First-principles data

Formula	Case	Theory	Remark	log10 of the uptake rate ratio of Co(0001) to SiO$_{2}$ at 150 °C
bare Co(0001) vs. a-SiO$_{2}$ (4.1 OH/nm²)	initial uptake of tricarbonyl(trimethylenemethane)ruthenium after the inhibitor aniline (100 Pa; a layer with a one-molecule gap in each cell wherever it stays), P$_{prec}$ = 10 Pa	transition-state theory on optB88-vdW//r2SCAN+rVV10 (no better than guessing on published processes)	r2SCAN+rVV10 missed its lab check on sticking probabilities; first steps on ideal surfaces, not a film's selectivity; one patch of a glass that a learned potential made; the reference surface relaxed to a lower form; the slab has a lower form; this approach missed its lab check on selectivity; uptake on Co(0001) is rough	4.6